First-principles data

| Formula | Case | Theory | Remark | Core-level Ge 3d5/2 binding-energy shift (relative to Ge bonded to 4 H in gaseous GeH4, after adding the adsorbate-free surface's work function) [eV] | Initial-state part of the Ge 3d5/2 shift (relative to Ge bonded to 4 H in gaseous GeH4, after adding the adsorbate-free surface's work function) [eV] | Final-state (screening) part of the Ge 3d5/2 shift (relative to Ge bonded to 4 H in gaseous GeH4, after adding the adsorbate-free surface's work function) [eV] |
|---|---|---|---|---|---|---|
| adsorbate-free Ru (0001) facet | Ge atom (in GeH; bonded to H, and to 3 Ru of the surface) of reacted GeH4 (split into GeH (on Ru) and 3 × H (on Ru)), adsorption density 0.99 nm⁻² | r2SCAN ΔSCF on r2SCAN+rVV10 geometries | not checked against measurements; a 3p hole stands in for the 3d one; other products may be lower | -3.17 | 0.75 | -3.92 |